DFT results

HSE12 gives the KGdTe₂ (10-10) surface [R-3m] (thickness t = 7.7 Å) a maximum site-projected spin moment of 7.090 Bohr magnetons.
HSEsol gives a (111) slab of Mn₃Rh (thickness of about 8 Å, with substitution of the outermost Mn by Fe) a computed band gap Eg of 0.00 eV.
r2SCAN+D3(BJ) predicts that MgZn4O5 [Immm] has an E_f of -1.86 eV/atom.
GAM gives neutral Vac_Sb in RbAlSbH [R3m] (32 atoms/cell) (remark: doubtful: the moment doesn't fit the electron count, so bands are partly filled on this k-mesh) a net μ_spin per cell of 0.555 Bohr magnetons and a maximum site-projected spin moment of 0.035 Bohr magnetons.
HSE06 gives Cs₂Li₂CdHgSe₄ [C222] a me* of 0.21 m_0.
r2SCAN gives Sn_As in SrIr₂As₂ [I4/mmm] (1-in-10 replacement) a substitution energy of 0.58 eV.
OFR2 gives Na₄RuH₆ [R-3c] a computed largest energy gap near the Fermi level of 2.149 eV and a computed gap between the highest occupied and lowest unoccupied levels of 2.149 eV.
PBE0 gives Se_Te (site 5 of 7) in MgCd₅ZnTe₇ [R3m] (1-in-21 replacement) a computed largest energy gap near the Fermi level of 2.267 eV and a computed gap between the highest occupied and lowest unoccupied levels of 2.267 eV.
r2SCAN-L gives Zn_Al in hexagonal close-packed Al (1-in-48 replacement) (remark: doubtful: it includes the strain energy of another functional's geometry) a substitution energy of 0.16 eV.
MS1 predicts that the BaSrAl₂ (110) surface [Cmcm] (thickness t = 8.8 Å) has a computed band gap Eg of 0.00 eV.
r2SCAN predicts that a neutral Nb vacancy in Nb4InTe4Se4 [F-43m] (52-atom cell) has an average outward displacement of the defect's nearest neighbors of 0.065 angstrom and a maximum change in position of a host atom of 0.157 angstrom.
r2SCAN gives the WSnS₃Te (010) surface [Imm2] (thickness t = 8.7 Å) a γ_surf of 0.12 J m⁻².
r2SCAN+rVV10+SOC predicts that K_Sr in Sr₂CoPdN [P4/mmm] (1-in-12 replacement) (remark: doubtful: it includes the strain energy of another functional's geometry) has a substitution energy of 1.85 eV.
SG4 gives Cu₂HgGeS₂Te₂ [Fmm2] a DOS within ~0.2 eV of EF of 0.116 states/eV per atom.
LDA gives Ni_Au in SrAuP [P6₃/mmc] (1-in-8 replacement) a computed gap between the highest occupied and lowest unoccupied levels of 0.000 eV.
HSE06 predicts that the Ca₃Ni₂Sn₄ (010) surface [C2/m] (thickness t = 9.1 Å) (remark: doubtful: it includes the strain energy of another functional's geometry) has a γ_surf of 0.86 J m⁻².
PBEsol predicts that SrIn₂SnO₆ [R-3] has an E_f of -1.94 eV/atom.
r2SCAN gives the Mo₄BSi (101) surface [P4/mcc] (thickness t = 5.5 Å) a DOS within ~0.2 eV of EF of 0.588 states/eV per atom.
Experiment gives Cu3Sn (ε) a formation enthalpy of -31 kJ/mol, or -0.081 eV/atom (298 K). MS-B86bl gives Cu3Sn [Pm-3m] (remark: doubtful: it includes the strain energy of another functional's geometry) an E_f of 0.00 eV/atom.
r2SCAN predicts that Ti₇Al [Fm-3m] has a lattice parameter a of 8.165 angstrom.
PBEsol gives BaPdGa [P63/mmc] a DOS within ~0.4 eV of EF of 0.764 states/eV per atom.
HISS predicts that Co₅NiGa₆ [Cmmm] has a net magnetic moment μ of 0.53 Bohr magnetons per atom.
PBEsol gives neutral Vac_S (site 1 of 2) in La₆As₂SeS₃ [C2/m] (36-atom supercell, referenced to the pure elements) a formation energy of 5.03 eV.
r2SCAN gives the hcp Ca (0001) surface [P6₃/mmc] (thickness t = 9.6 Å) a mean distance to the closest neighbouring atom of 3.897 angstrom, an extent of the slab's atomic coordinates along the surface normal of 6.333 angstrom and a shortest interatomic distance of 3.897 angstrom.
vdW-DF-C09 gives the Y₂RhGa₃ (10-10) surface [P6₃/mmc] (thickness t = 9.4 Å) a DOS within ~0.2 eV of EF of 0.507 states/eV per atom.
HSEsol gives the TiCoSi₄ (11-20) surface [R-3m] (thickness t = 5.4 Å) (remark: doubtful: it includes the strain energy of another functional's geometry) a γ_surf of 2.07 J m⁻².
mBEEF predicts that Zr_Zn in rock-salt ZnO [Fm-3m] (1-in-27 replacement) (remark: doubtful: it includes the strain energy of another functional's geometry) has a substitution energy of -1.88 eV.
GAM gives a sheet of Nb4GeSe8 [C2/m] (1 layer) a DOS within ~0.2 eV of EF of 0.566 states/eV per atom.
PBEsol+DMFT gives Fe2NiZnN [P4/mmm] a largest long-lived d-shell local moment in the paramagnetic state of 1.691 Bohr magnetons and a largest unscreened (instantaneous) d-shell local moment of 2.261 Bohr magnetons.
r2SCAN+rVV10 predicts that the KFeCl₄ (001) surface [P2₁/c] (thickness t = 14.6 Å) has an electron affinity (EA) of 5.63 eV.
r2SCAN+D3(BJ) gives RbKSe5 [Cm] a hole eff. mass (directional harmonic avg.) of 0.464 m_0.
PBEsol gives a neutral Au-on-Pt antisite in Ca2PtAu [Fm-3m] (32-atom cell) a DOS within ~0.4 eV of EF of 0.466 states/eV per atom.